{"formula": "cubic Ga₃AlP₄", "sg": "P4̄3m", "case": "Fe incorporated on the Al sublattice, ordered phase of the alloy", "xc": "DD-RSH-CAM", "shortest Fe–P bond length, q = 0 [angstrom]": 2.38, "magnitude of the Fe displacement from its lattice site for defect charge 0 [angstrom]": 0.00, "shortest Fe–P bond length, q = -1 [angstrom]": 2.41, "magnitude of the Fe displacement from its lattice site for defect charge -1 [angstrom]": 0.00}